First-principles data

- triclinic C36H32O4 [No. 2], at 1 GPa: HSE06+D3(BJ) calculated E_g 4.21 eV
- monoclinic Se3Te2 [No. 9], +1.2% biaxial strain in the (001) plane: rev-vdW-DF2 hole conductivity effective mass (directional harmonic mean) 0.825 m₀, energy relative to the unstrained structure 0.210 meV/atom, mean biaxial stress (tension positive) 0.128 GPa
- Al4Ni3Ag [P-4m2]: EAM (force field) isotropic shear modulus μ (Hill approximation) 37.54 GPa, VRH-averaged elastic modulus E 101.0 GPa, C11 143.1 GPa, C12 92.38 GPa, C13 93.05 GPa, C33 133.9 GPa
- monoclinic Ta3NbRu2 [No. 12]: HSE06 calculated E_g 0.00 eV